{"formula": "Cs5KZnSe4", "sg": "Cc", "xc": "PBEsol", "remark": "doubtful: it includes the strain energy of another functional's geometry", "mixing energy relative to K6ZnSe4 and Cs6ZnSe4 in the P63mc structure [meV per atom]": 10.54}